We ran HSE on a near-interface Si dangling bond backed by three O, SiO2 on Si(110) (4.3 Å into the amorphous SiO2 from interface 2, Fermi level at the VBM of Si, against H2 molecules) (remark: one site in one model; not checked against measurements) and found that its formation energy relative to the H-passivated site (q = +1) is 1.14 eV, its formation energy relative to the H-passivated site (q = 0) is 1.98 eV and its formation energy relative to the H-passivated site (q = -1) is 3.99 eV.